Simulation summary

When nitrogen-site carbon (next to 4 Si) in GeSi5N8 (R-3m) (1/16 substitution) is calculated with PBEsol, the substitution energy E_sub is 3.96 eV. When the (001) face of orthorhombic perovskite strontium zirconate (Pnma) (8.6 Å thick film) is calculated with HSE06@PBE, the ionization energy is 6.96 eV.